GGA-PBEsol predicts that the (110) surface of ZnGa4Al5 (P2/m) (6.1 Å film) has an avg. NN distance rNN of 2.803 Å, a distance between the top and bottom atomic planes of the slab of 4.473 Å and a shortest interatomic distance d_min of 2.737 Å. HSE predicts that a (110) film of Sc2NiGa (about 9 Å thick (on the ordered crystal's own axes), with Cu for the outermost Ni) has a work function Φ of 3.83 eV. SevenNet-l3i5 (machine-learned potential) predicts that BiBa6K3Sb2O3 (#12) has a formation enthalpy of -1.46 eV atom⁻¹. GGA-PBEsol gives Li3TaO4 (I-43m) a formation enthalpy of -2.55 eV atom⁻¹. r²SCAN predicts that SnCaBaAs2 (#36) has a formation enthalpy of -1.04 eV atom⁻¹. HSE03 gives a (0001)-oriented Pd3Rh2 surface (#166) (11.1 Å film) (remark: doubtful: it includes the strain energy of another functional's geometry) a surface energy σ of 2.64 J m⁻². HSEsol gives the (010) surface of CuInGa3 (P21/m) (3.9 Å film) (remark: doubtful) a work function Φ of 4.32 eV. r2SCAN+SOC gives a (010)-oriented AuPtCa2 surface (#11) (8.8 Å film) (remark: doubtful) a DOS near EF (about ±0.2 eV) of 0.427 states/eV per atom. r²SCAN gives a (11-20)-oriented GaCuU surface (#194) (9.1 Å film) a surface energy σ of 1.49 J m⁻². r²SCAN gives Cd substituting for Ga in Ca2InGaN2 (P4mm) (1 in 4) (remark: doubtful) a substitution energy of 1.12 eV. HSE gives Ni substituting for Rh (next to 4 Rh, 8 Ti and 2 V) in Ti6VRh5 (C2/m) (1 in 15) (remark: doubtful: the cell isn't fully relaxed) a substitution energy of 1.41 eV. vdW-DF-cx predicts that a (11-20)-oriented CuAg surface (#166) (6.9 Å film) (remark: doubtful) has a DOS near EF (about ±0.2 eV) of 0.276 states/eV per atom. WC predicts that Co4Al3Ga5 (P-43m) (remark: doubtful: it includes the strain energy of another functional's geometry) has a ΔH_mix relative to CoAl2 (Fm-3m) and CoGa2 (Fm-3m) of -3.410 meV/atom. TM gives the neutral rubidium self-interstitial in ScRbTe2 (#194) (32-atom cell) a calculated largest eigenvalue gap in the neighborhood of the Fermi level of 1.043 eV and a calculated E_LUMO − E_HOMO of 0.000 eV. HSE gives Zr4PtGa (P4/mcc) a calculated energy gap of 0.00 eV. GGA-PBEsol predicts that VK2Cl3F (#71) (remark: not the ground state) has a calculated energy gap of 0.00 eV. r²SCAN gives RbKCl2 (Fm-3m) a calculated energy gap of 5.76 eV. r2SCAN+rVV10 predicts that substitutional iron on the bismuth site in Bi2InCu2Se2O4 (#139) (1 in 8) has a DOS near EF (about ±0.4 eV) of 0.229 states/eV per atom, a spin polarization near the Fermi level of -1.96 %, a net spin magnetisation per cell of 3.041 μ_B and a maximum spin magnetic moment on a single atom of 2.607 μ_B. HSE12s predicts that a (100)-oriented RhScSi3 surface (#65) (7.8 Å film) has a calculated energy gap of 0.00 eV. PBEsol+SOC predicts that the (100) surface of Ir2Co (C2/m) (4.7 Å film) (remark: doubtful: it includes the strain energy of another functional's geometry) has a surface energy σ of 3.21 J m⁻². HSE predicts that a neutral indium vacancy in InNb3 (#123) (32-atom cell) has a DOS near EF (about ±0.4 eV) of 0.498 states/eV per atom. HSE predicts that a (110)-oriented AuMgSb surface (#216) (9.1 Å film) (remark: doubtful: it includes the strain energy of another functional's geometry) has a surface energy σ of 0.66 J m⁻². PET-MAD-S 1.6 (machine-learned potential) gives a neutral rhodium antisite on the germanium site (site 1 of 3) in Rh3La2MgGe4 (#115) (30-atom cell, from the pure elements) an E_f of 1.01 eV. HSE predicts that Ag2BaGeSeTe3 (#1) has a calculated E_LUMO − E_HOMO of 0.434 eV.